Calculations on a disordered solid solution of Ni1.5Co0.5MnSn (Fm-3m) with r²SCAN yield an average first-neighbour Co–Mn interatomic distance of 2.60 angstrom, an average first-neighbour Co–Sn interatomic distance of 2.62 angstrom, an average first-neighbour Ni–Mn interatomic distance of 2.61 angstrom and an average first-neighbour Ni–Sn interatomic distance of 2.60 angstrom.
Calculations on a disordered solid solution of Ni0.25Ru0.75Si (P2_13) with r²SCAN (remark: Its Ni was calculated without spin, though such an ion may have a moment. In our three tests the state with spin was the lower, so these values may be a wrong state's) yield a ⟨dNN(Ru–Ru)⟩ of 2.87 angstrom, an average first-neighbour Ru–Ni interatomic distance of 2.83 angstrom, an average first-neighbour Ru–Si interatomic distance of 2.50 angstrom, a ⟨dNN(Ni–Ni)⟩ of 2.78 angstrom and an average first-neighbour Ni–Si interatomic distance of 2.47 angstrom.